DFT results

Within r2SCAN+D4, GaAl4N5 (I-4) (+2% uniaxial strain along [110]) is found to have a theoretical min. direct gap of 4.107 eV.